DFT results

compound; system; theory; remark; energy relative to AbC AcB stacking [meV per unit cell]
double-layer SnS2 with a 180° interlayer rotation and atomic planes stacked AbC CbA from bottom to top; ε_biaxial = -4%, registry given bottom first, anions in caps; HSE06-D3(BJ) on r2SCAN+rVV10 geometries; "not checked against measurements; sensitive to the layer spacing, which this method didn't relax"; 95.79